First-principles data

compound & space group & case & functional & remark & result \\
\hline
Fe$_{3}$GaTa$_{2}$ & P6$_{3}$/mmc & Pb$_{\mathrm{Ga}}$, on 1 of 6 sublattice sites & hybrid DFT (HSE06) & doubtful: it includes the strain energy of another functional's geometry & substitution energy 2.0 eV \\
ordered AlP$_{0.8}$Sb$_{0.2}$ & I-4 & P$_{\mathrm{i}}^{0}$, supercell size: 40 atoms, reference: pure elements & rMS-RPBEl & doubtful: it includes the strain energy of another functional's geometry & formation energy 3.1 eV \\
GaRhZn$_{2}$ & P6$_{3}$/mmc & Zn$_{\mathrm{Ga}}^{0}$, 32-atom host supercell & HISS & - & density of states within about 0.4 eV of the Fermi level 0.367 states/eV per atom \\
Ag$_{4}$AuIn & P3m1 & - & hybrid DFT (HSE06) & doubtful: it includes the strain energy of another functional's geometry & formation energy 0.0 eV per atom \\